First-principles data

KNbS2 (P63/mmc)
functional: r2SCAN meta-GGA
volumetric mass density: 4.06 g/cm3
decomposition energy (negative if stable): -9 meV atom⁻¹
E_coh: 4.70 eV/atom

La2C2N (I41/amd)
functional: r²SCAN, from the optical spectrum
plasma frequency of the conduction electrons: 3.68 eV

potassium iododichloride (No. 62)
functional: HSE06 hybrid DFT
calculated minimum direct energy gap: 3.38 eV

tantalum(IV) carbide (No. 194)
functional: HSE06, intrinsic part, bands filled at 300 K
spin Hall conductivity σSH from the HSE06 hybrid functional: -912 ħ/e S/cm
HSE06 spin Hall conductivity with spin polarization parallel to the spin current: 50 ħ/e S/cm

K3Na2AlGe2S8 (C2)
functional: r2SCAN meta-GGA
modulus of rigidity (G): 8 GPa
Young's modulus (Y): 20 GPa

ordered Cd₀.₅Zn₀.₅Sb (No. 29), temperature: 300
functional: Boltzmann equation in PET-MAD, on a structure that the potential relaxed and DFT didn't
orientationally averaged κph at T = 300 K from the BTE with MLIP force constants: 0.61 W/(m·K)
lattice thermal conductivity along the most conductive direction at 300 K from the Boltzmann transport equation with a machine-learned potential: 0.67 W/(m·K)
lattice thermal conductivity along the least conductive direction at 300 K (BTE, machine-learned potential): 0.50 W/(m·K)
highest-to-lowest directional ratio of lattice thermal conductivity κl at 300 K obtained by solving the BTE with a machine learning potential (MLP): 1.33
MLIP-BTE average κ_lat at 300 K with no isotope scattering: 0.61 W/(m·K)
avg. phonon linewidth/frequency (300 K, BTE, ML potential): 6.66 %

InGeSe₃ (No. 162)
functional: r²SCAN+rVV10
E_form: -0.5 eV/atom

Zr2Co2SnTe (P-4m2), temperature: 300
functional: Boltzmann equation in the hybrid HSE06
mean phonon thermal conductivity at 300 K from Boltzmann transport with the HSE06 hybrid functional: 21.77 W/(m·K)
HSE06 Boltzmann-transport lattice thermal conductivity κl along the poorest-conducting direction at 300 K: 21.61 W/(m·K)
ratio of maximum to minimum directional lattice thermal conductivity at 300 K from the Boltzmann transport equation with HSE06: 1.02
mean relative phonon linewidth at 300 K (BTE, HSE06): 0.46 %
proportion of lattice thermal conductivity due to interband phonon tunnelling at 300 K (Boltzmann transport, HSE06): 0.85 %

Rb₆PtGe₂S₈ (No. 2)
functional: HSE06 hybrid DFT
calculated band-gap energy: 3.3 eV

Nb₂VB₆ (No. 166)
functional: r2SCAN meta-GGA
volumetric mass density: 6.26 g/cm3
decomposition energy (negative if stable): 29 meV atom⁻¹
E_coh: 6.81 eV/atom
density of states at the Fermi energy: 0.30 per eV per atom

ordered Sn₀.₅Ge₀.₅O₂ (No. 65)
functional: an optimally tuned hybrid (PBE-based)
tuned short-range Hartree–Fock exchange fraction: 25.4 %
⟨r²⟩ − ⟨r⟩² of the Wannier function used for tuning: 0.82 Å²

Rb3LiBr4 (C2/m)
functional: r²SCAN+rVV10
mean atomic volume: 35 Å³ per atom

La₃Ru₈B₆ (No. 69)
functional: r2SCAN meta-GGA
net magnetic moment μ: 0.0 μ_B/atom

Ba2MoO5 (P212121)
functional: a fit to the RPA's screening (on r²SCAN's bands)
range-separation parameter: 1.39 Å⁻¹

CuHg (No. 221)
functional: r²SCAN+rVV10
calculated band-gap energy: 0.0 eV

CuAsSe (No. 62)
functional: r2SCAN meta-GGA
volumetric mass density: 5.62 g/cm3
decomposition energy (negative if stable): -33 meV atom⁻¹
E_coh: 3.27 eV/atom
density of states at the Fermi energy: 0.09 per eV per atom
experimental value: CuAsSe (Pbcn): density = 5.5 g/cm³ (single crystal, measured density)

Li₂MgSn₂Te₄ (No. 166)
functional: r²SCAN+rVV10
remark: without LO-TO splitting
highest optical phonon frequency at Γ: 313 1/cm

Mg3As2I12 (P2)
functional: HSE06 hybrid DFT
calculated band-gap energy: 2.9 eV

Hf₅Si₃B (No. 193), (10-10) slab
functional: r2SCAN meta-GGA
surface formation energy: 1.9 J m-2

BeZn₈As₆ (No. 35)
functional: HSE06 hybrid DFT
calculated minimum direct energy gap: 0.60 eV

ScTe (P63/mmc)
functional: Ziman's formula (on r²SCAN's electron-phonon coupling, with PBEsol's spin-orbit correction)
r2SCAN phonon-limited temperature coefficient of resistivity α at 300 K with any correction for spin-orbit coupling: 0.357 % per K

Ca2Sn (Pnma)
functional: HSE06 hybrid DFT
calculated minimum direct energy gap: 0.39 eV
experimental value: band gap = 0.9 eV (298 K, from conductivity slope or optical absorption edge, not stated which)

BiSnSiPS6 (R3)
functional: r2SCAN meta-GGA
volumetric mass density: 3.65 g/cm3
E_coh: 3.60 eV/atom

strontium tellurite (No. 14)
functional: r²SCANh
calculated minimum direct energy gap: 4.70 eV
volumetric mass density: 5.13 g/cm3
decomposition energy (negative if stable): 31 meV atom⁻¹
experimental value: SrTeO3 (phase not stated): density = 4.82 g/cm³

NiPd(BO₃)₂ (No. 148)
functional: r²SCAN+U
net magnetic moment μ: 0.0 μ_B/atom

La3Ga3Al2O12 (Ia-3d)
functional: r2SCAN meta-GGA
mean atomic volume: 12 Å³ per atom

Ni3GeO6 (R3)
functional: r²SCAN+U
bulk modulus B: 214 GPa

Ti₄Fe₅Sb₄ (No. 215), (110) slab
functional: r2SCAN meta-GGA
surface formation energy: 1.5 J m-2

Be₂AlPN₄ (No. 121), temperature: 300, mass of: Be, mass: 28.0
functional: Boltzmann equation in the hybrid HSE06, with Be's mass set to 28
wave-like tunneling fraction of κL at 300 K from the HSE06 Boltzmann transport equation with one element's atomic mass altered: 0.21 %
four-phonon scattering fraction for heat-carrying phonons at 300 K (BTE, HSE06, one element's mass changed): 1.9 %
MFP above which phonons carry half of the heat at 300 K (HSE06 Boltzmann transport, mass of one element altered): 124.7 nm
a-axis lattice thermal conductivity at 300 K (BTE, HSE06, atomic mass of one element modified): 82.86 W/(m·K)
b-axis lattice thermal conductivity κ_lat at 300 K with mass substitution on one element (HSE06, phonon BTE): 82.86 W/(m·K)
HSE06 phonon thermal conductivity in the c direction at 300 K from the Boltzmann transport equation with the mass of one atomic species changed: 70.94 W/(m·K)

magnesium bismuthate (No. 136)
functional: r2SCAN meta-GGA
net magnetic moment μ: 0.0 μ_B/atom

sodium cuprate(III) (No. 12), temperature: 300
functional: HSE06 hybrid DFT
component of the lattice thermal conductivity tensor along c at 300 K (DFT-HSE06, BTE): 5.04 W/(m·K)

Zr₃Si₂ (No. 127)
functional: DFT (PBEsol)
modulus of rigidity (G): 94 GPa
Young's modulus (Y): 230 GPa